First-principles data

| Compound | Space group | Method | Result | experiment |
|---|---|---|---|---|
| tetragonal Sc₅GaSb₂ | I4/mcm | r2SCAN | magnetic Curie temperature 417 K; Dsw 643 meV Å²; exchange stiffness A 5.9 pJ/m | - |
| rhombohedral EuZr(BO₃)₂ | R3̄ | r2SCAN+U | magnetic Curie temperature 0.59 K; magnetic ordering temperature in the mean-field approximation 0.82 K; Weiss constant θ 0.82 K; magnon bandwidth 0.087 meV; Dsw 0.25 meV Å²; exchange stiffness A 0.01 pJ/m | - |
| rhombohedral Y₃Ni₇Pd₂ | R3̄m | r2SCAN | magnetic Curie temperature 86 K; Dsw 912 meV Å²; exchange stiffness A 3.0 pJ/m | - |
| monoclinic KEuAsO₄ | P2₁/m | r2SCAN+U | magnetic Curie temperature 2.4 K; magnetic ordering temperature in the mean-field approximation 5.8 K; Weiss constant θ 5.8 K; magnon bandwidth 0.74 meV; Dsw 0.44 meV Å²; exchange stiffness A 0.01 pJ/m | - |
| orthorhombic Y₅Zn₂Te₂ | Cmce | r2SCAN | magnetic Curie temperature 25 K; magnetic ordering temperature in the mean-field approximation 31 K; Weiss constant θ 31 K | - |
| CaMnCoP2 | I-4m2 | r2SCAN | magnetic Curie temperature 559 K; Dsw 521 meV Å²; exchange stiffness A 4.8 pJ/m | - |
| rhombohedral ZnNiFe₄O₈ | R3m | r2SCAN | magnetic Curie temperature 410 K; Dsw 144 meV Å²; exchange stiffness A 4.7 pJ/m | Zn0.5Ni0.5Fe2O4 (alloy, spinel, Fd-3m): Curie temperature = 543 K (polycrystal, Mössbauer) |
| InTi4Te8 | R-3m | r2SCAN | magnetic Curie temperature 46 K; magnetic ordering temperature in the mean-field approximation 69 K; Weiss constant θ 69 K | - |
| tetragonal V₅Mo₄Pd | P4/mmm | r2SCAN | magnetic Curie temperature 180 K | - |
| hexagonal TiVGeC | P6₃mc | r2SCAN | magnetic Curie temperature 86 K | - |
| tetragonal HfTiZnIn | P4mm | r2SCAN | magnetic Curie temperature 151 K; magnetic ordering temperature in the mean-field approximation 264 K; Weiss constant θ 264 K | - |
| tetragonal La₂Sc₂CBi₂ | I4/mmm | r2SCAN | magnetic Curie temperature 93 K; magnetic ordering temperature in the mean-field approximation 117 K; Weiss constant θ 116 K; magnon bandwidth 264 meV | - |
| monoclinic ScFeGa | C2/m | r2SCAN | magnetic Curie temperature 409 K; magnetic ordering temperature in the mean-field approximation 757 K; Weiss constant θ 757 K; magnon bandwidth 397 meV; Dsw 301 meV Å²; exchange stiffness A 4.4 pJ/m | - |